crystal	symmetry	case	functional	remark	result
rhombohedral BiFeO3	R3c	-1.5% uniaxial strain along [0001], other dimensions held	MACE-MPA-0 (machine-learned potential)	-	energy relative to the unstrained structure 1.172 meV/atom; longitudinal stress in uniaxial tension (+) or compression (−) -1.978 GPa
BeZnSTe	R3m	uniaxially strained by +1.6% along [0001], zero transverse strain	DFT-PBEsol	-	energy relative to the unstrained structure 1.980 meV/atom; longitudinal stress in uniaxial tension (+) or compression (−) 2.198 GPa
alpha-silicon nitride	-	(11-20) in-plane biaxial strain of +3%	DFT-PBEsol	-	energy relative to the unstrained structure 26.22 meV/atom; average of the two in-plane principal stresses (tension taken as positive) 12.97 GPa
Cu2SiS3	Cmc2_1	(010)-plane biaxial strain: +2.25%, cell clamped out of plane	r²SCAN-L	-	energy relative to the unstrained structure 9.778 meV/atom; average of the two in-plane principal stresses (tension taken as positive) 3.946 GPa
ordered Sr0.5Ca0.5O	I4_1/amd	-1.5% axial strain in the [110] direction	DFT-PBEsol	-	energy relative to the unstrained structure 1.736 meV/atom; longitudinal stress in uniaxial tension (+) or compression (−) -2.448 GPa
zinc-blende mercury sulfide	-	(001) in-plane biaxial strain of +3%	LDA+SOC	-	energy relative to the unstrained structure 5.789 meV/atom; average of the two in-plane principal stresses (tension taken as positive) 1.287 GPa
alpha-GeSe	Pnma	+1% uniaxial strain along [010]	rVV10	-	energy relative to the unstrained structure 0.333 meV/atom; longitudinal stress in uniaxial tension (+) or compression (−) 0.418 GPa
Y4Se3SCl4	Fmm2	+1.5% shear strain between [100] and [001]	rVV10	-	energy relative to the unstrained structure 0.123 meV/atom; shear stress 0.093 GPa
gahnite (zinc aluminate)	-	(001) in-plane biaxial strain of -0.5%	rigid-ion Morse (force field)	-	energy relative to the unstrained structure 0.337 meV/atom; average of the two in-plane principal stresses (tension taken as positive) -1.172 GPa
Mg2CdZn3O6	P3m1	(10-10) in-plane biaxial strain of -1.6%	DFT (LDA)	-	energy relative to the unstrained structure 5.698 meV/atom; average of the two in-plane principal stresses (tension taken as positive) -5.970 GPa
TiTeSe2S2	P-1	+3.6% biaxial strain in the (100) plane, other dimensions held	DFT (LDA)	-	energy relative to the unstrained structure 17.20 meV/atom; average of the two in-plane principal stresses (tension taken as positive) 3.136 GPa
MoNiAl2	Fm-3m	(001) in-plane biaxial strain of +2%	AM05	doubtful	energy relative to the unstrained structure 6.959 meV/atom
CNH6F	R3m	+1% biaxial strain in the (0001) plane	PBEsol+D3(BJ)	-	energy relative to the unstrained structure 0.242 meV/atom; average of the two in-plane principal stresses (tension taken as positive) 0.497 GPa
Ni6Ge2Si	P-62m	-1% biaxial strain in the (0001) plane	PET-OMat-S (machine-learned potential)	-	energy relative to the unstrained structure -0.045 meV/atom; average of the two in-plane principal stresses (tension taken as positive) 0.055 GPa
beta-zirconium molybdate	-	-1.5% axial strain in the [001] direction	DFT-PBEsol	-	energy relative to the unstrained structure 1.386 meV/atom; longitudinal stress in uniaxial tension (+) or compression (−) -2.309 GPa
barium disulfide	I4/mcm	(001) in-plane biaxial strain of +1.5%	DFT-PBEsol	-	energy relative to the unstrained structure 3.225 meV/atom; average of the two in-plane principal stresses (tension taken as positive) 1.334 GPa